Within PET-OMat-S (machine-learned potential), monoclinic ordered Na₀.₅Li₀.₅AuPbTe₂ [P2] is found to have a volume of 32 Å³ per atom.

Within hybrid DFT (HSE06), monoclinic ordered Hf₂In₀.₅Ga₀.₅ [C2/m] is found to have a volume of 21 Å³ per atom.

tetragonal In₂CuAsS₂ [I-4m2] was studied in PET-OMAD-S (machine-learned potential), where its volume equals 23 Å³ per atom.

tetragonal HgCuAgGeS₄ [I-4] was studied in DFT (r2SCAN), where its volume equals 21 Å³ per atom.